Calculated properties

* Cd<sub>7</sub>Se<sub>6</sub>Te in R3m: Stillinger-Weber (force field) bulk elastic modulus 51 GPa
* V5S2 in I4/mmm: rVV10 bulk elastic modulus 86 GPa